Calculated properties

compound; theory; interfacial work of separation [J m-2]; shortest distance across the interface [angstrom]; interfacial dipole shift [eV]
P6_3/mmc tungsten diselenide (0001) deposited on R-3c alumina(0001); r2SCAN+rVV10; 0.472; 2.83; -0.379